Computed values

* Mo2Ta5 (space group C2/m): r2SCAN meta-GGA average volume per atom 17.3 Å^3/atom
* SnRu4Y5 (space group P4/mmm): r2SCAN meta-GGA Vzz(Sn) -12.0 ×10²¹ V/m², tin electric field gradient (EFG) asymmetry parameter 0.00
* YScGe2O7 (space group C2): r2SCAN meta-GGA 4p orbital population per Ge atom (occupied states) 1.0, occupied Ge 4p band centre relative to the VBM -3.66 eV, 2p orbital population per O atom (occupied states) 5.0, occupied O 2p band centre relative to the VBM -1.92 eV
* PtDyAs (space group P6_3/mmc): r2SCAN meta-GGA 4p orbital population per As atom (occupied states) 3.8, occupied As 4p band center relative to the Fermi level -3.98 eV
* Fe2MgCsI8 (space group P1), 57Fe Mössbauer spectrum: r²SCAN+rVV10 average isomer shift relative to α-Fe 0.51 mm/s
* AgLa2O2 (space group I4/mmm): r2SCAN meta-GGA 2p orbital population per O atom (occupied states) 4.7, occupied O 2p band center relative to the Fermi level -5.02 eV
* CdLi3Si (space group Cmcm): r2SCAN meta-GGA mean net atomic charge of Li from Bader analysis 0.85 e, mean net atomic charge of Cd from Bader analysis -0.62 e, mean net atomic charge of Si from Bader analysis -1.93 e
* Cd2FeSbO6 (space group R3): r²SCAN+U average volume of cadmium atoms by Bader partitioning 14.4 Å^3, average volume of iron atoms by Bader partitioning 7.9 Å^3, average volume of antimony atoms by Bader partitioning 9.2 Å^3, average volume of oxygen atoms by Bader partitioning 13.0 Å^3
* Cs2NpO6 (space group Immm): HSE06 hybrid DFT calculated direct band gap 2.70 eV, bandgap calculated with spin–orbit coupling (SOC) 2.57 eV
* KBaSiO3(OH) (space group P21): r2SCAN meta-GGA shortest H–O bond length 1.00 Å, shortest Si–O bond length 1.62 Å, shortest K–O bond length 2.63 Å, shortest Ba–O bond length 2.64 Å
* Zn2Au3Ag3 (space group Cmcm): r2SCAN meta-GGA average volume per atom 17.5 Å^3/atom
* PdTi2Zr (space group P4/mmm): r2SCAN meta-GGA Drude plasma energy ħΩ_p 3.73 eV, rms Fermi velocity ⟨v_F²⟩^(1/2) 3.19 ×10⁵ m/s, resistivity–mean free path product (ρλ) 12.0 ×10⁻¹⁶ Ω m², min. plasma freq. 3.07 eV, maximum plasma frequency 4.02 eV, ρλ product along the best axis 10.5 ×10⁻¹⁶ Ω m²
* TeSe2 (space group C2): r²SCAN+rVV10 electron DOS effective mass 0.25 m0, conduction-band effective DOS at room temperature 3.2e+18 cm^-3, E_CB2 − E_CB1 1.56 eV, effective hole mass 0.31 m0, hole density-of-states effective mass 1.9 m0, effective density of states at the valence band edge at room temperature 6.6e+19 cm^-3
* InMnF3 (space group Ama2): r²SCAN+U electron DOS effective mass 0.95 m0, conduction-band effective DOS at room temperature 2.3e+19 cm^-3, energy difference from the first conduction band to the next with the same spin 0.58 eV, effective hole mass 1.8 m0, hole density-of-states effective mass 2.7 m0, effective density of states at the valence band edge at room temperature 1.1e+20 cm^-3
* Cu4RhY (space group Cmmm): r2SCAN meta-GGA average volume per atom 14.8 Å^3/atom
* BaSrS2O8 (space group P-3m1): r2SCAN meta-GGA electron band mass 0.70 m0
* RuRh2Ba3O9 (space group R3m): r2SCAN meta-GGA opposite-spin valence band edge below the VBM 0.13 eV, opposite-spin CBM relative to the overall CBM 0.64 eV
* CuK2H2F8 (space group P2_1/c): r2SCAN meta-GGA 3p orbital population per K atom (occupied states) 6.0, occupied K 3p band centre relative to the VBM -9.22 eV, 3d orbital population per Cu atom (occupied states) 8.5, occupied Cu 3d band centre relative to the VBM -4.06 eV, 1s orbital population per H atom (occupied states) 0.3, occupied H 1s band centre relative to the VBM -5.47 eV
* Pu2PdKS4 (space group Cmcm): HSE06 hybrid DFT calculated bandgap 0.00 eV
* BaPdSb2 (space group Cmcm): r²SCAN+rVV10 optical absorption per unit volume of a small spherical particle in water between 400 and 700 nm 21 μm²/μm³, optical absorption per unit volume of a small spherical particle in water between 700 and 1350 nm 7.5 μm²/μm³
* CsNaCoI4 (space group P21/m): r²SCAN+U+rVV10 hull distance 20 meV/atom, density 4.26 g/cc, energy of formation including the spin-orbit interaction -1.039 eV per atom
* ScCu2LaO2Se2 (space group P4mm): r2SCAN meta-GGA 3d orbital population per Sc atom (occupied states) 1.2, occupied Sc 3d band centre relative to the VBM -4.53 eV, 2p orbital population per O atom (occupied states) 4.8, occupied O 2p band centre relative to the VBM -4.34 eV, 4p orbital population per Se atom (occupied states) 4.8, occupied Se 4p band centre relative to the VBM -3.68 eV
* CuIrHfSc (space group F-43m): r2SCAN meta-GGA bulk modulus 158 GPa
* BiAgOTe (space group P4/nmm): r2SCAN meta-GGA electron band mass 0.19 m0